According to optB88-vdW//r²SCAN+rVV10, tricarbonyl(1,3-cyclohexadiene)ruthenium adsorbed on a full inhibitor layer of acetic acid (bound by AcOH + OH* → C2H3O2* + H2O; 3.4 per nm²), less one molecule per cell, on amorphous SiO2 with 4.1 OH per nm² (1.45 nm² cell) (remark: not checked against measurements; one patch of a glass that a learned potential made; the slab has a lower form) has an energy change on adsorption of the intact molecule (negative if bound) of -0.87 eV.
According to optB88-vdW//r²SCAN+rVV10, RuO4 adsorbed on a full inhibitor layer of acetylacetone (enol) (bound by Hacac + NH2* → C5H7O2* + NH3; 3.4 per nm²) on a-Si₃N₄ with 4.3 NH₂/nm² and 4.3 NH/nm² (surface cell area 1.16 nm²) (remark: not checked against measurements; one patch of a glass that a learned potential made; the slab has a lower form) has an energy change on adsorption of the intact molecule (negative if bound) of -0.56 eV.